{"formula": "zirconium arsenide ZrAs2", "sg": "#62", "case": "(001) surface", "xc": "r2SCAN meta-GGA", "remark": "perhaps lowered by a distortion", "E_surf [J m⁻²]": 1.06}
{"formula": "Zn2PCl", "sg": "I-42d", "case": "(110) surface", "xc": "r2SCAN meta-GGA", "E_surf [J m⁻²]": 0.45}
{"formula": "InAlP2", "sg": "Pmc21", "xc": "r2SCAN meta-GGA", "total magnetic moment per atom [μ_B/atom]": 0.00}
{"formula": "Y2Co3Al9 intermetallic", "sg": "#63", "case": "(001) surface, nonmagnetic calculation", "xc": "r2SCAN meta-GGA", "E_surf [J m⁻²]": 1.75}
{"formula": "(NH4)2Cd(NH3)2(C2O4)Cl2", "sg": "#2", "xc": "r2SCAN+rVV10", "elastic shear modulus [GPa]": 8, "Young's modulus [GPa]": 22}
{"formula": "iron gallium telluride Fe2GaTe", "sg": "#194", "xc": "DFT (PBEsol)", "V/N [A^3/atom]": 21.7}
{"formula": "Cu5CdSi8O20(OH)4", "sg": "#1", "xc": "r2SCAN+U+rVV10", "heat of formation [eV per atom]": -2.16}
{"formula": "sodium chromium fluoride NaCrF6", "sg": "#2", "xc": "r2SCAN+U+rVV10", "heat of formation [eV per atom]": -2.54}
{"formula": "BaZr4N6", "sg": "P2/m", "xc": "r2SCAN meta-GGA", "elastic shear modulus [GPa]": 74, "Young's modulus [GPa]": 189}
{"formula": "HgCdSi2As4", "sg": "#82", "xc": "HSE06 hybrid DFT", "calculated min. direct gap [eV]": 0.95}
{"formula": "Ni7Ir3 intermetallic", "sg": "#12", "xc": "r2SCAN meta-GGA", "elastic shear modulus [GPa]": 108, "Young's modulus [GPa]": 282}
{"formula": "spinel NiCo2S4", "case": "neutral vacant S site (Va_S)", "xc": "r2SCAN meta-GGA", "change in total cell magnetization due to one vacancy [Bohr magnetons]": 0.00}
{"formula": "calcium magnesium nickel hydride CaMg3Ni2H8", "sg": "#4", "xc": "r2SCAN meta-GGA", "energy relative to competing phases [meV/atom]": 14}
{"formula": "InClF2", "sg": "#2", "xc": "r2SCAN+rVV10", "total magnetic moment per atom [μ_B/atom]": 0.00}
{"formula": "FeNiGa4", "sg": "P4/mmm", "xc": "r2SCAN+rVV10", "bulk elastic modulus [GPa]": 117}
{"formula": "barium chromium oxide BaCrO4", "sg": "#88", "experimental value": "BaCrO4 (Pnma): formation enthalpy = -1428 kJ/mol (298 K)", "xc": "r2SCAN meta-GGA", "heat of formation [eV per atom]": -2.56}